{"compound": "amorphous InGaZnO4 of low density (4.75 g/cm³)", "system": "O atom (bonded to 1 In and 2 Zn; 2.96 Å from the defect) at an O vacancy holding one H (charge +1; as H on metal; the missing O was bonded to 2 Ga and 1 Zn; nearest metals Ga at 1.7 Å, Ga at 1.9 Å, Zn at 2.3 Å, Ga at 3.6 Å and In at 3.8 Å)", "method": "HSE06 on r2SCAN geometries", "remark": "such values missed their lab check; a learned potential made the glass", "¹⁷O NMR quadrupolar coupling parameter C_Q [MHz]": 5.70}